Computed values

crystal & space group & system & theory & adsorption energy of NH3 by r2SCAN [eV] \\
\hline
orthorhombic Co$_{3}$BaO$_{6}$ & Cmcm & (001)-oriented surface & r2SCAN meta-GGA & -1.01 \\